When Ca3Mg2Pt3 (space group P63/mcm) is calculated with r²SCAN, the volume is 22 Å³/atom.